DFT results

Interstitial Ti in monoclinic HfO2 (P21/c) (net spin 1 μB at charge -1 and 0 μB at charge -2) was studied in DD-r2SCAN, where its double acceptor level (-2/-1) above Ev equals 6.11 eV and its double acceptor level (-2/-1) below Ec equals 0.47 eV.